Computed values

lone Mo adatom on stepped Ru(0001) at the B step (triangular microfacet)
functional: transition-state theory on RPBE with PBEsol's prefactor
remark: the same calculation in r2SCAN+rVV10 missed its lab check on barriers; the prefactor is assumed, and may be tenfold off
rate per path of descending the step by exchange (25 °C): 30000 s⁻¹
rate per path of descending the step by exchange (100 °C): 1.2e+06 s⁻¹
rate per path of descending the step by exchange (250 °C): 8.5e+07 s⁻¹
rate per path of descending the step by exchange (400 °C): 8.9e+08 s⁻¹

isolated Rh adatom at an Ag-alloyed A-type step edge on Rh(111) (Ag in alternate edge sites)
functional: transition-state theory on r²SCAN+rVV10 with PBEsol's prefactor
remark: this method missed its lab check on barriers; the adatom is metastable, as it's lower once it enters or rearranges the surface; the program warned about an electronic state; the slab's magnetism may be an artefact; the added element's arrangement is assumed; the prefactor is assumed, and may be tenfold off
rate per path of descending the step by exchange (25 °C): 1e+06 s⁻¹
rate per path of descending the step by exchange (100 °C): 2e+07 s⁻¹
rate per path of descending the step by exchange (250 °C): 5.7e+08 s⁻¹
rate per path of descending the step by exchange (400 °C): 3.7e+09 s⁻¹

a single Ir adatom at a B step (with a triangular microfacet), with Mn in every second site of its edge, of Ir(111)
functional: transition-state theory on r²SCAN+rVV10 with PBEsol's prefactor
remark: this method missed its lab check on barriers; the adatom is metastable, as it's lower once it enters or rearranges the surface; the added element's arrangement is assumed; the prefactor is assumed, and may be tenfold off
rate per path of descending the step by exchange (25 °C): 1.1e+07 s⁻¹
rate per path of descending the step by exchange (100 °C): 1.3e+08 s⁻¹
rate per path of descending the step by exchange (250 °C): 2.2e+09 s⁻¹
rate per path of descending the step by exchange (400 °C): 1.1e+10 s⁻¹

single Cu adatom at a B-type step on Cu(111) with 50% Mg in the edge row, at every other site
functional: transition-state theory on RPBE with r²SCAN+rVV10's prefactor
remark: the same calculation in r2SCAN+rVV10 missed its lab check on barriers; the adatom is metastable, as it's lower once it enters or rearranges the surface; the added element's arrangement is assumed; the prefactor is assumed, and may be tenfold off; only a scale, as the barrier is under 3 kT
rate per path of descending the step by exchange (250 °C): 1.4e+11 s⁻¹
rate per path of descending the step by exchange (400 °C): 2.6e+11 s⁻¹

single Mo adatom at a close-packed step on Mo(110) with Ti in every other edge site
functional: transition-state theory on RPBE with PBEsol's prefactor
remark: the same calculation in r2SCAN+rVV10 missed its lab check on barriers; the adatom is metastable, as it's lower once it enters or rearranges the surface; the added element's arrangement is assumed; the prefactor is assumed, and may be tenfold off
rate per path of descending the step by exchange (25 °C): 1.1 s⁻¹
rate per path of descending the step by exchange (100 °C): 310 s⁻¹
rate per path of descending the step by exchange (250 °C): 200000 s⁻¹
rate per path of descending the step by exchange (400 °C): 7.4e+06 s⁻¹